According to r2SCAN+rVV10, Ba2MnTe3 (Pnma) has an elastic constant (C11) of 47.3 GPa, an elastic constant (C12) of 26.1 GPa, an elastic constant (C13) of 22.4 GPa, an elastic constant (C22) of 59.8 GPa, an elastic constant (C23) of 20.1 GPa and an elastic constant (C33) of 58.2 GPa.

At the r2SCAN level, Fe5Ge2 (C2/m) shows an elastic constant (C46) of -4.6 GPa.

According to r2SCAN, InPt3 (No. 139) has an elastic constant (C11) of 260 GPa, an elastic constant (C12) of 182 GPa, an elastic constant (C13) of 199 GPa, an elastic constant (C33) of 261 GPa, an elastic constant (C44) of 79.9 GPa and an elastic constant (C66) of 60.1 GPa.

According to r2SCAN+rVV10, C10H8N2Se (P-1) has an elastic constant (C44) of 6.3 GPa, an elastic constant (C55) of 12.3 GPa, an elastic constant (C66) of 5.8 GPa, an elastic constant (C14) of 2.1 GPa, an elastic constant (C15) of 3.5 GPa and an elastic constant (C16) of 1.9 GPa.

At the r2SCAN level, Cu3MgSr2Ge4 (No. 115) shows an elastic constant (C11) of 115 GPa, an elastic constant (C12) of 37.2 GPa, an elastic constant (C13) of 54.3 GPa, an elastic constant (C33) of 115 GPa, an elastic constant (C44) of 45.9 GPa and an elastic constant (C66) of 38.4 GPa.

According to r2SCAN+rVV10, BiBa5SbO2 (No. 123) has an elastic constant (C11) of 58.4 GPa, an elastic constant (C12) of 47.7 GPa, an elastic constant (C13) of 22.1 GPa, an elastic constant (C33) of 71.0 GPa, an elastic constant (C44) of 17.1 GPa and an elastic constant (C66) of 31.0 GPa.

According to r2SCAN, GaNbO4 (gallium orthoniobate) (No. 12) has an elastic constant (C44) of 56.0 GPa, an elastic constant (C55) of 57.8 GPa, an elastic constant (C66) of 58.1 GPa, an elastic constant (C15) of -2.9 GPa, an elastic constant (C25) of -9.1 GPa and an elastic constant (C35) of 3.4 GPa.

At the r2SCAN level, Ti3ZrCa4Ge4O20 (No. 2) shows an elastic constant (C44) of 78.0 GPa, an elastic constant (C55) of 65.2 GPa, an elastic constant (C66) of 79.3 GPa, an elastic constant (C14) of -8.4 GPa, an elastic constant (C15) of 38.8 GPa and an elastic constant (C16) of 15.8 GPa.

At the r2SCAN+rVV10 level, ZrGaBa2Te5 (No. 36) shows an elastic constant (C11) of 63.0 GPa, an elastic constant (C12) of 22.7 GPa, an elastic constant (C13) of 31.0 GPa, an elastic constant (C22) of 44.5 GPa, an elastic constant (C23) of 23.3 GPa and an elastic constant (C33) of 46.8 GPa.

At the r2SCAN level, Ir3RhNb2 (No. 65) shows an elastic constant (C11) of 436 GPa, an elastic constant (C12) of 214 GPa, an elastic constant (C13) of 232 GPa, an elastic constant (C22) of 457 GPa, an elastic constant (C23) of 203 GPa and an elastic constant (C33) of 486 GPa.

According to r2SCAN, Fe5WTa6 (No. 65) has an elastic constant (C44) of 84.5 GPa, an elastic constant (C55) of 81.8 GPa and an elastic constant (C66) of 94.7 GPa.

According to r2SCAN+rVV10, La2CaSr3Te6 (No. 12) has an elastic constant (C44) of 49.2 GPa, an elastic constant (C55) of 21.3 GPa, an elastic constant (C66) of 17.8 GPa, an elastic constant (C15) of 13.6 GPa, an elastic constant (C25) of -7.9 GPa and an elastic constant (C35) of -6.1 GPa.

According to r2SCAN, Ti2AgZn3 (P4/mmm) has an elastic constant (C11) of 193 GPa, an elastic constant (C12) of 56.3 GPa, an elastic constant (C13) of 88.3 GPa, an elastic constant (C33) of 157 GPa, an elastic constant (C44) of 83.1 GPa and an elastic constant (C66) of 33.0 GPa.

At the r2SCAN level, MoMg3O6 (No. 148) shows an elastic constant (C15) of 24.7 GPa.

At the r2SCAN level, IrAuF6 (No. 2) shows an elastic constant (C11) of 64.6 GPa, an elastic constant (C12) of 15.0 GPa, an elastic constant (C13) of 37.1 GPa, an elastic constant (C22) of 33.1 GPa, an elastic constant (C23) of 19.5 GPa and an elastic constant (C33) of 54.6 GPa.

At the r2SCAN+rVV10 level, P-copper tungsten sulfide shows an elastic constant (C11) of 119 GPa, an elastic constant (C12) of 13.5 GPa, an elastic constant (C13) of 8.5 GPa, an elastic constant (C33) of 27.5 GPa, an elastic constant (C44) of 9.5 GPa and an elastic constant (C66) of 20.5 GPa.

At the r2SCAN level, CaAu4Ge2 (C2/m) shows an elastic constant (C11) of 121 GPa, an elastic constant (C12) of 86.4 GPa, an elastic constant (C13) of 78.7 GPa, an elastic constant (C22) of 113 GPa, an elastic constant (C23) of 57.9 GPa and an elastic constant (C33) of 112 GPa.

At the r2SCAN level, Ti6C3O2N (No. 12) shows an elastic constant (C44) of 174 GPa, an elastic constant (C55) of 174 GPa, an elastic constant (C66) of 170 GPa, an elastic constant (C15) of -7.3 GPa, an elastic constant (C25) of 10.3 GPa and an elastic constant (C35) of -0.9 GPa.

At the r2SCAN level, Sc3Mg2Ru (Cmmm) shows an elastic constant (C11) of 110 GPa, an elastic constant (C12) of 55.5 GPa, an elastic constant (C13) of 47.3 GPa, an elastic constant (C22) of 120 GPa, an elastic constant (C23) of 52.9 GPa and an elastic constant (C33) of 75.1 GPa.

At the r2SCAN+U level, CrBiGeO5 (No. 2) shows an elastic constant (C11) of 187 GPa, an elastic constant (C12) of 83.1 GPa, an elastic constant (C13) of 70.8 GPa, an elastic constant (C22) of 247 GPa, an elastic constant (C23) of 83.2 GPa and an elastic constant (C33) of 207 GPa.

According to r2SCAN, SnCu3 (No. 221) has an elastic constant (C11) of 172 GPa, an elastic constant (C12) of 103 GPa and an elastic constant (C44) of 56.9 GPa.

According to r2SCAN+U, PbMnP2O8 (No. 12) has an elastic constant (C44) of 54.7 GPa, an elastic constant (C55) of 44.4 GPa, an elastic constant (C66) of 60.2 GPa, an elastic constant (C15) of -21.7 GPa, an elastic constant (C25) of -21.4 GPa and an elastic constant (C35) of -15.4 GPa.

According to r2SCAN, Mn5CuAl6 (Cmmm) has an elastic constant (C44) of 114 GPa, an elastic constant (C55) of 117 GPa and an elastic constant (C66) of 87.7 GPa.

At the r2SCAN level, Zr2PtAl3 (R-3m) shows an elastic constant (C11) of 263 GPa, an elastic constant (C12) of 79.0 GPa, an elastic constant (C13) of 87.7 GPa, an elastic constant (C33) of 279 GPa, an elastic constant (C44) of 96.7 GPa and an elastic constant (C14) of -2.1 GPa.